GGA-PBEsol run on In3PAs2 (P-3m1), (10-10) surface, 13.7 Å film finished: work function = 4.5 eV